Compound  Space group  Method  net spin moment [μB per atom]
Ta2MoCo  P4/mmm  r²SCAN  0.3
CsNpSe3  Pm-3m  r2SCAN+rVV10  0.4
Rb2BeVS4  Fddd  r2SCAN+rVV10  0.1
Ca4CoO6  R-3c  r2SCAN+U  0.0
Gd5Mg3  P4/mmm  r²SCAN  5.0
EuCu2Ga3  P6/mmm  r²SCAN  0.0
CaZr2Ni9  R-3m  r²SCAN  0.1
Ti3Sb  I4/mcm  r²SCAN  0.0
Cs2Pd2NpSe4  C2/m  r2SCAN+rVV10  0.3
vanadium diselenide  Fmm2  r2SCAN+rVV10  0.0
K2MnAuBr6  I4/m  r2SCAN+U+rVV10  0.4
Pu2Ru2CP2  C2/m  r²SCAN  0.0
MnPtTeO6  P-31c  r2SCAN+U  0.0
Ti11Fe4Zn9  Cmmm  r²SCAN  0.2
KCeBr3  C2/m  r2SCAN+U  0.4
LiGdSeS  R3m  r²SCAN  0.0